{"compound": "pyrite-type ruthenium disulphide", "space_group": "Pa-3", "method": "DFT (r2SCAN)", "root-mean-square displacement of Ru along one axis at 0 K [Å]": 0.029, "root-mean-square displacement of S along one axis at 0 K [Å]": 0.041}
{"compound": "LiInRh4O8", "space_group": "F-43m", "system": "at a temperature of 600 K", "method": "DFT (r2SCAN)", "cubic anharmonic force as a percentage of the harmonic force at classical thermal displacements": 21, "% of heat-carrying phonon scattering from 4ph processes": 9, "percentage of lattice thermal conductivity from wave-like tunnelling": 3}